With r2SCAN+rVV10, we obtain for the (110) surface of Cs2Te2 [Pbam] a surface energy of 0.30 J/m2.
Calculations on OSiTm [R-3m] with a learned potential, on a structure that the potential relaxed and DFT didn't yield a volume by a learned potential, on a structure that it relaxed and DFT didn't of 16.36 Å³ per atom, a formation energy by a learned potential, on a structure that it relaxed and DFT didn't of -2.361 eV per atom and an energy above rivals by a learned potential, on a structure that it relaxed and DFT didn't of 19 meV per atom.
With the Bethe-Salpeter equation for an X-ray absorption spectrum (on r2SCAN's bands), we obtain for Ag9NO11Si2 [P1] a cross-section at the first peak of the N K edge by the Bethe-Salpeter equation of 6.78 Mb.
Calculations on the (001) surface of Bi2Mo3Te3 [C2/m] with r2SCAN+rVV10 yield a surface energy of 0.30 J/m2.
Calculations on Fe3Mn5Si16 [Cm] with r2SCAN yield a bulk modulus of 168 GPa.
With r2SCAN, we obtain for the (110) surface of O8WZnZr2 [P-1] a surface energy of 0.82 J/m2.
With r2SCAN, we obtain for La2CuSiAs [P63/mmc] a net moment of 0.00 μB/atom.
With r2SCAN, we obtain for Sc3HfN4 [Pm-3m] an energy of formation of -2.18 eV/atom.
With r2SCAN, we obtain for Heusler CuAuZn2 [Fm-3m] a density of 11.49 g/cm³, an energy above competing phases of 15 meV/atom, a cohesive energy of 2.72 eV/atom and a states at Fermi level of 0.23 per eV per atom.
With Boltzmann equation in PET-MAD, on a structure that the potential relaxed and DFT didn't, we obtain for O3SbY3 [C2/c] (temperature: 300) a mean lattice thermal conductivity at 300 K by the Boltzmann equation in a learned potential of 3.09 W/(m K), a lattice thermal conductivity in its best direction at 300 K by the Boltzmann equation in a learned potential of 4.31 W/(m K), a lattice thermal conductivity in its worst direction at 300 K by the Boltzmann equation in a learned potential of 1.42 W/(m K), a ratio of the best direction's lattice thermal conductivity to the worst's at 300 K by the Boltzmann equation in a learned potential of 3.03, a mean lattice thermal conductivity with one isotope of each element at 300 K by the Boltzmann equation in a learned potential of 3.10 W/(m K) and a mean width of the phonons, as a share of their frequency, at 300 K by the Boltzmann equation in a learned potential of 1.56 %.
Calculations on B6O15Tm4 [C2/c] with r2SCAN yield a volume of 9.2 Å³/atom.
With r2SCAN, we obtain for Co2MnNiSb3V2 [Imm2] a density of 7.82 g/cm³, an energy above competing phases of 28 meV/atom, a cohesive energy of 4.07 eV/atom and a states at Fermi level of 0.32 per eV per atom.
With HSE06, we obtain for AlO6Ta2 [P42/mnm] a calculated least direct gap of 1.54 eV and a calculated band gap with spin-orbit coupling of 1.44 eV.
With r2SCAN, we obtain for Al2H [P42/mnm] a width of the hyperbolic range of photon energy of 0.00 eV, a chroma C* of 3, a lightness L* of 93, a redness a* of -2, a yellowness b* of -2 and a least plasma energy over polarisations of 9.34 eV.
With HSE06, we obtain for GeMn3O8 [C2/m] a calculated band gap of 2.38 eV.
With r2SCAN, we obtain for NbReS6W [P21/m] a volume of 19.3 Å³/atom.